Calculated properties

Crystal  Symmetry  System  Theory  Remark  Result
HNMe2 adsorbed on chlorinated monoclinic HfO2(-111), with 2.3 terminal Cl and 6.9 bridging Cl per nm²  -  coverage 0.76 per nm², intact  r²SCAN+rVV10  -  deformation energy of the surface 0.09 eV; deformation energy of the adsorbate 0.01 eV; interaction energy of the deformed adsorbate and surface -0.66 eV; nonlocal dispersion term of the adsorption energy -0.27 eV
amorphous oxide with a metal composition of In:Ga:Zn = 1:3:2  -  O atom (bonded to 1 In, 2 Ga and 1 Zn; 2.58 Å from the defect) at an O vacancy holding one H (charge +1; as H on metal; the missing O was bonded to 1 In and 3 Ga; nearest metals Ga at 1.6 Å, Ga at 2.3 Å, In at 2.4 Å, Ga at 2.5 Å and Ga at 3.1 Å)  r²SCAN  such values missed their lab check; a learned potential made the glass  quadrupole coupling C_Q of ¹⁷O 2.79 MHz; field-gradient asymmetry η 0.54
splitting of chemisorbed HCO into adsorbed CO and a hydrogen adatom on Al-terminated θ-CuAl2(001)  -  -  optB88-vdW//rev-vdW-DF2  not checked against measurements  reaction energy (each species adsorbed separately) 1.23 eV
atomic H on CH-precovered Ru(0001) (13.8 CH/nm²)  -  lateral cell area: 1.02 nm²  optB88-vdW//rev-vdW-DF2  the same calculation in rev-vdW-DF2 missed its lab check on clean surfaces  formation energy (against H2(g)) -0.02 eV; change in adsorption energy from the clean surface (positive if weaker) 0.53 eV
4H-SiC  P63mc  Bi migration by the vacancy mechanism, path: the lowest for long-range travel within one plane, on Si's site, paired with a vacancy of Si, charge -2  HSE06  a rival form or path lies close; the supercell may bias an open shell's anisotropy; not checked against measurements  lowest principal value of the saddle's elastic dipole less the ground state's orientation average (positive if it expands the crystal) -14.1 eV; middle principal value of the saddle's elastic dipole less the ground state's orientation average (positive if it expands the crystal) 12.3 eV; highest principal value of the saddle's elastic dipole less the ground state's orientation average (positive if it expands the crystal) 34.1 eV
the reaction CHCHCHCHCHCH* → 2 CHCHCH* on Cu(111)  -  -  r²SCAN+rVV10//rev-vdW-DF2  not checked against measurements  reaction energy (each species adsorbed separately) 1.07 eV
rhombohedral indium gallium zinc oxide  R3m  point defect Mg(In), orientationally averaged, ordered configuration, 1×10²⁰ cm⁻³ defects in the -1 charge state, without scattering by free carriers  PBEsol (partly with r²SCAN force constants) + T-matrix and Boltzmann transport  the same calculation in r2SCAN missed its lab check on dopants that give free carriers; the defect's scattering is probably a little low; the real, disordered material conducts heat much less well; probably a little high, from the phonon mesh  reduction of the lattice thermal conductivity at 300 K 7.9 %; added thermal resistivity at 300 K 3.7 m K/kW
amorphous TiO2 with 4.1 OH/nm²  -  reaction C5H7O2* + H* → Hacac at a full inhibitor layer of acetylacetone (enol) (bound by Hacac + OH* → C5H7O2* + H2O; 2.0 per nm²), slab cell with a surface area of 1.46 nm²  transition-state theory on optB88-vdW//r²SCAN+rVV10  r2SCAN+rVV10 missed its lab check on layers' densities and losses; a higher saddle may lie on the way; one patch of a glass that a learned potential made  Arrhenius activation energy of the forward reaction (250 °C) 0.24 eV; log10 of the rate constant of the forward reaction in s⁻¹ (250 °C) 10.7; log10 of the reverse rate constant in s⁻¹ (250 °C) 12.2